Simulation summary

the reaction CH3CH2C(O)CHCCHC* → CH3CHC(O)CHCCHC* + H* on Ru(0001) | harmonic transition-state theory on optB88-vdW//rev-vdW-DF2 (remark: the same calculation in rev-vdW-DF2 missed its lab check on barriers) | log10(kf/s⁻¹) at 200 °C: 9.0 | log10(kf/s⁻¹) at 300 °C: 9.7 | log10(kf/s⁻¹) at 400 °C: 10.2 | log10 of the reverse rate coefficient in s⁻¹ per surface site at 300 °C, for unit coverages of the reacting species: 7.9